DFT results

1. Ti3Ir2In3 (P-62m): r2SCAN lattice constant a 7.339 Å, c lattice constant 3.029 Å, volumetric mass density 10.26 g/cc, mean NN distance 2.748 Å, shortest interatomic distance 2.671 Å
2. Al₂CuPd₂Y₃Mg (Amm2, No. 38), point defect V(Y)⁰ (site 2 of 2), 36-atom simulation cell: r2SCAN density of electronic states g(E) within roughly 0.4 eV on either side of the Fermi level 0.590 states/eV per atom